reaction Ru(cymene)(tmm)* → Ru(cyclo[C(CH(CH3)2)CHCHC(CH2)CHCH])(tmm)* + H* on Ru(0001) precovered with 5.0 O per nm², 1.59 nm² cell, cymene: p-cymene, tmm: trimethylenemethane by harmonic transition-state theory on r2SCAN+rVV10//rev-vdW-DF2 (remark: the same calculation in rev-vdW-DF2 missed its lab check on clean surfaces' barriers; any barrier to entering the layer is left out; may be too fast, as any rise to the separated fragments isn't counted) → log10 of the reaction probability per collision from the gas (300 °C, if the layer doesn't block it) 0.0